Computed values

DFT-PBEsol run on MgZn2O3 (Cm) finished: formation energy = -1.90 eV per atom
PET-OMat-S+D3(BJ) (machine-learned potential) run on W2MoS3Se3 (Cm), sheet, 1 layer finished: formation energy = -0.69 eV per atom
DFT (r2SCAN) run on TiV4Si3 (I4/mcm) (remark: doubtful: it includes the strain energy of another functional's geometry) finished: formation energy = -0.59 eV per atom
LAK run on HgP4 (P21/c) (remark: doubtful: it includes the strain energy of another functional's geometry) finished: formation energy = 0.10 eV per atom
DFT (r2SCAN) run on ordered In0.8Ga0.2Te (R-3m) (remark: doubtful: it includes the strain energy of another functional's geometry) finished: formation energy = -0.35 eV per atom
PET-OMat-S (machine-learned potential) run on HfTiN (Cmmm) finished: formation energy = -1.33 eV per atom
SevenNet-l3i5 (machine-learned potential) run on RuNiSi2 (P21) finished: formation energy = -0.59 eV per atom
MACE-MPA-0 (machine-learned potential) run on Mg2TiGeO6 (R3) finished: formation energy = -2.67 eV per atom